DFT results

With r²SCAN, we obtain for Al1 Ir2 Mg4 Si1 [P-6m2, hexagonal] a D(E_F) with spin-orbit interaction of 0.37 per eV per atom and a cohesive energy E_c including the spin-orbit interaction of 4.06 eV atom⁻¹.

With r²SCAN, we obtain for LaYAu [P4/nmm] a bulk elastic modulus of 57 GPa.

Calculations on Ca1 Mo2 O7 [P2_1, monoclinic] with r²SCAN yield a G of 13.0 GPa, a tensile modulus of 32.9 GPa, a Poisson's ratio ν of 0.26, a ρ_calc of 3.08 g/cm³, a bulk modulus (K) of 22.0 GPa and an A_U of 2.9.

In the lab, F2 In1 (phase not stated) shows a density of 6.01 g/cm³. With r²SCAN, we obtain for F2 In1 [C2/c, monoclinic] a G of 18.9 GPa, a tensile modulus of 46.2 GPa, a Poisson's ratio ν of 0.22, a ρ_calc of 5.13 g/cm³, a bulk modulus (K) of 26.9 GPa and an A_U of 1.0.

Calculations on Au1 Ba1 P1 [Cmcm, orthorhombic] with r²SCAN+rVV10 yield a perceptual lightness L* of 66, a CIELAB a* of 3, a CIE 1976 b* coordinate of -4 and a chroma (C*_ab) of 5.

With r²SCAN, we obtain for In3 Ti12 Zn1 [P4/mmm, tetragonal] a number of electrons in occupied 3d states per Ti atom of 2.9, an occupied Ti 3d band center relative to the Fermi level of -1.45 eV, a number of electrons in occupied 3d states per Zn atom of 9.9, an occupied Zn 3d band center relative to the Fermi level of -6.97 eV, a number of electrons in occupied 5s states per In atom of 1.2 and an occupied In 5s band center relative to the Fermi level of -6.40 eV.

With r²SCAN+rVV10 shifted to the HSE06 gap, we obtain for Ca1 Cl8 Cs3 Tl3 [R-3m, rhombohedral] a n(0) of 1.72, an optical dielectric constant of 2.97, a RI at 589 nm of 1.76, a long-wavelength birefringence of 0.015, a birefringence (λ = 589 nm) of 0.017 and an Abbe number (ν_d) of 29.

Calculations on Ca1 Cu1 Sb2 [P4/nmm, tetragonal] with r²SCAN yield an imaginary dielectric function ε_2 (interband only) at 3 eV of 9.7 and an imaginary dielectric function ε_2 (interband only) at 5 eV of 6.6.

With r²SCAN+rVV10, we obtain for C6H3KN2O4 [Cc, monoclinic] an energy above the ground-state hull of 185 meV atom⁻¹, an E_coh per atom of 5.36 eV atom⁻¹ and a ρ_calc of 1.92 g/cm³.

Calculations on Ga1 La6 Sn2 [P-62m, hexagonal] with r²SCAN yield a La 5d projected DOS at the Fermi level (states/eV per La atom) of 0.70, a La 4f projected DOS at the Fermi level (states/eV per La atom) of 0.078, a Ga 4s projected DOS at the Fermi level (states/eV per Ga atom) of 0.040, a Ga 4p projected DOS at the Fermi level (states/eV per Ga atom) of 0.30, a Sn 5s projected DOS at the Fermi level (states/eV per Sn atom) of 0.015 and a Sn 5p projected DOS at the Fermi level (states/eV per Sn atom) of 0.34.

Calculations on C2 Sc4 Se1 Te1 [P-6m2, hexagonal] with r²SCAN yield a G of 76.8 GPa, a tensile modulus of 188 GPa, a Poisson's ratio ν of 0.23, a ρ_calc of 4.93 g/cm³, a bulk modulus (K) of 115 GPa and an A_U of 0.01.

Calculations on Mo3 Ta1 Ti2 [Cmmm, orthorhombic] with r²SCAN yield a plasma frequency of 6.93 eV, a square root of the mean-square Fermi velocity of 4.42 ×10⁵ m/s, a λ × ρ_0 of 5.11 ×10⁻¹⁶ Ω m², a smallest principal plasma frequency of 6.41 eV, a maximum plasma frequency of 7.75 eV and a product of resistivity and electron mean free path along the most favourable axis of 4.11 ×10⁻¹⁶ Ω m².

Calculations on Ag2 Cu1 Y4 Zn1 [R-3m, rhombohedral] with r²SCAN yield a spectral position of the reflectivity minimum of 410 nm and a reflectance R(λ_dip) of 32 %.

With r²SCAN, we obtain for Pd7InGa2 [I4/mmm] an imaginary dielectric function ε_2 (interband only) at 3 eV of 11 and an imaginary dielectric function ε_2 (interband only) at 5 eV of 5.3.

With r²SCAN, we obtain for Y3Au4Zn2 [Amm2] a R at λ = 450 nm of 54 %, a R at λ = 550 nm of 58 %, a R at λ = 633 nm of 46 % and a R at λ = 650 nm of 46 %.

With r²SCAN, we obtain for Au1 Hf1 Si1 [C2/m, monoclinic] an ε_1 at 633 nm of 7.3 and an imaginary part of the dielectric function at 633 nm of 21.

Calculations on O16 Ru7 Ti1 [Immm, orthorhombic] with r²SCAN yield a G of 106 GPa, a tensile modulus of 279 GPa, a Poisson's ratio ν of 0.32, a ρ_calc of 6.65 g/cm³, a bulk modulus (K) of 259 GPa and an A_U of 2.2.

Calculations on Al1 La5 Pd2 [I4/mcm, tetragonal] with r²SCAN yield an ε_1 at 633 nm of -8.7 and an imaginary part of the dielectric function at 633 nm of 18.

Calculations on GdAg2Si2 [I4/mmm] with r²SCAN yield a number of electrons in occupied 5d states per Gd atom of 2.2, an occupied Gd 5d band center relative to the Fermi level of -2.85 eV, a number of electrons in occupied 4f states per Gd atom of 7.1, an occupied Gd 4f band center relative to the Fermi level of -5.75 eV, a number of electrons in occupied 4d states per Ag atom of 9.7 and an occupied Ag 4d band center relative to the Fermi level of -5.79 eV.

With r²SCAN+rVV10, we obtain for Cl7 Fr3 Ge2 [I4/mmm, tetragonal] an in-plane (ab) hole effective mass of 0.14 m_0.

Calculations on H8 K5 Mn1 [Cmmm, orthorhombic] with r²SCAN yield an energy above the ground-state hull of 57 meV atom⁻¹, an E_coh per atom of 2.06 eV atom⁻¹ and a ρ_calc of 1.50 g/cm³.

With r²SCAN+rVV10, we obtain for Cs1 Ga1 Sn1 Te3 [Cmcm, orthorhombic] an occupied Sn 5s band center relative to the Fermi level of -5.94 eV, a number of electrons in occupied 5p states per Sn atom of 1.9, a number of electrons in occupied 5s states per Te atom of 1.7, an occupied Te 5s band center relative to the Fermi level of -11.31 eV, a number of electrons in occupied 5p states per Te atom of 4.5 and an occupied Te 5p band center relative to the Fermi level of -2.72 eV.

Calculations on Ag2 Mg6 Rh1 [P-3m1, trigonal] with r²SCAN yield a plasma frequency of 6.37 eV, a square root of the mean-square Fermi velocity of 8.97 ×10⁵ m/s, a λ × ρ_0 of 11.1 ×10⁻¹⁶ Ω m², a smallest principal plasma frequency of 6.03 eV, a maximum plasma frequency of 6.53 eV and a product of resistivity and electron mean free path along the most favourable axis of 10.7 ×10⁻¹⁶ Ω m².

With r²SCAN, we obtain for Bi1 Cs2 F6 K1 [Fm-3m, cubic] an energy above the ground-state hull of 5 meV atom⁻¹, an E_coh per atom of 3.83 eV atom⁻¹, a ρ_calc of 4.73 g/cm³ and a formation energy with SOC of -2.795 eV atom⁻¹.